First-principles data

ordered CdS₀.₅Te₀.₅ [P3m1]
functional: hybrid DFT (HSE06)
computed min. direct gap: 0.938 eV

Al1 La2 Lu1 O6 [R3̄], -0.75% biaxial strain in the (0001) plane
functional: DFT-PBE
computed min. direct gap: 4.426 eV

Ag1 Br2 In1 [P3̄m1], +4.5% biaxial strain in the (0001) plane, other dimensions held
functional: B3LYP
computed min. direct gap: 2.921 eV

ordered InSe₀.₅S₀.₅ [P6̄m2]
functional: HSE06@PBE
computed min. direct gap: 1.158 eV